Simulation summary

Calculations on a (11-20)-oriented surface of CuPbF6 in R-3, no. 148 (d_slab = 10.8 Å) with HSE06 hybrid DFT yield an electron affinity of 7.33 eV.
Calculations on a (100)-oriented surface of CaTiF6 in C2/m, no. 12 (d_slab = 12.3 Å) with TASK yield an electron affinity of 3.94 eV.
Calculations on a (100)-oriented surface of Fr2RbNbTe4 in I-42m, no. 121 (d_slab = 13.8 Å) with DFT (PBEsol) (remark: doubtful: the cells may differ in a second way, such as a distortion that only some of them made, so their differences needn't come from the stated change) yield an electron affinity of 3.75 eV.
Calculations on a (100)-oriented surface of RbO4Br in Pnma, no. 62 (d_slab = 9.4 Å) with r2SCAN meta-GGA yield an electron affinity of 3.15 eV.
With r2SCAN+D4, we obtain for a (11-20)-oriented surface of In5N3As2 in R-3m, no. 166 (d_slab = 5.2 Å) an electron affinity of 3.94 eV.
With HSE06 hybrid DFT, we obtain for the S_Te^{×} defect (next to 2 Mo and 1 W) in a sheet of WMoS2Te2 (36 atoms per supercell) (remark: doubtful) an electron affinity of 3.17 eV.
With HISS+SOC, we obtain for the (010) surface of PbSnS2 in C2/m (12.3 Å film) (remark: doubtful: the cells may differ in a second way, such as a distortion that only some of them made, so their differences needn't come from the stated change) an electron affinity of 3.66 eV.
With HSE06 hybrid DFT, we obtain for the (100) surface of FrAsSe3 in P21 (14.8 Å film) an electron affinity of 2.91 eV.
With DFT (PBEsol), we obtain for a (11-20)-oriented surface of GdCuO2 in R-3m, no. 166 (d_slab = 3.6 Å) an electron affinity of 2.59 eV.
With r2SCAN+rVV10, we obtain for a (100)-oriented surface of SiSn in C2, no. 5 (H-passivated thin film, t = 13.2 Å) an electron affinity of 3.53 eV.
Calculations on the (100) surface of CsRbCaCl4 in I4mm (5.3 Å film) with HSE06 hybrid DFT yield an electron affinity of 1.16 eV.
With DFT (PBEsol), we obtain for a (001)-oriented surface of K2TeBr4I2 in C2/m, no. 12 (d_slab = 6.4 Å) an electron affinity of 3.99 eV.
With HSE12s, we obtain for a (110)-oriented surface of MgAgP in F-43m, no. 216 (d_slab = 8.6 Å) an electron affinity of 3.61 eV.
Calculations on a (110)-oriented surface of KNa2P in Fm-3m, no. 225 (d_slab = 7.6 Å) with HSE12s yield an electron affinity of 2.68 eV.
Calculations on Au substituting for Cu in a sheet of Cu2SnCl6 (1 in 8) with r2SCAN+D3(BJ)-ATM yield an electron affinity of 4.99 eV.
Calculations on the (110) surface of Sr2AuN in P21/m (8.9 Å film) with r2SCAN meta-GGA yield an electron affinity of 1.77 eV.